| formula | theory | remark | standard reduction potential E° versus the standard hydrogen electrode [V] |
|---|---|---|---|
| cathodic half-reaction [Ni(NH3)3(H2O)3]³⁺ + e⁻ → [Ni(NH3)3(H2O)3]²⁺ in aqueous medium | ωB97M-V/SMD//B3LYP-D4 with 12 explicit outer waters | the method's mean absolute error on like measurements is 0.19 V | 2.11 |
| cathodic half-reaction [Ni(NH3)6]³⁺ + e⁻ → [Ni(NH3)6]²⁺ in aqueous medium | PBE0-D3(BJ)/SMD//B3LYP-D4 with no outer waters and a literature proton hydration energy | the same calculation in ωB97M-V/SMD missed its lab check; the method's mean absolute error on like measurements is 0.38 V | 1.60 |